First-principles data

Hf-substituted rutile TiO2 (1 Hf_Ti per 8-f.u. cell), P1 phase, epitaxially strained in the (110) plane to match RuO2
functional: DFT (PBEsol)
remark: not checked against measurements; for one orientation of the dopants
strain energy relative to the unstrained cell: 71.9 meV per formula unit
mean of the two in-plane principal stresses (tension taken as positive): 0.8 GPa
in-plane epitaxial strain applied through basal lattice constant a (positive for tension): -3.56 %
in-plane film strain due to the mismatch in c (positive if tensile): 3.94 %